According to PBEsol+DMFT, tetragonal Nb₃TaSe₂ (#99) has a long-time d-shell moment in the paramagnet (maximum over sites) of 0.117 μB, a largest instantaneous d-shell magnetic moment of 1.725 μB and a quasi-particle mass in units of the bare band mass of 1.094.